Calculated properties

[RPBE//r2SCAN+rVV10] H-terminated Si(100)-(2×1) (one H per dimer atom), etch step (*Si)2SiBr2 + HBr(g) → (*Si)SiBr3 + *SiH (HBr breaking the Si-Si back bond; once the site has reacted with 1 HBr), simulation cell of 1.18 nm² (remark: not checked against measurements): adsorption energy before reaction (negative if bound) = 0.02 eV, reaction energy (from the separated reactants to the product) = -0.15 eV
[rev-vdW-DF2//r2SCAN+rVV10] α-cristobalite SiO2(101) with 4.9 single silanols per nm², reaction O-SiMe3* + Si2Cl6 → O-Si(SiCl3)Cl2* + SiMe3Cl (inhibitor's displacement; following O-H* + SiMe3(NMe2) → O-SiMe3* + HNMe2; the grafted Si is bonded to one O of the surface; SiCl3 = trichlorosilyl), 1.63 nm² cell (remark: not checked against measurements): adsorption energy before reaction (negative if bound) = -0.55 eV, reaction energy (from the separated reactants to the separated products) = -0.26 eV, reaction energy (from the separated reactants to the adsorbed products, before desorption) = -0.71 eV, desorption energy of the gaseous product = 0.45 eV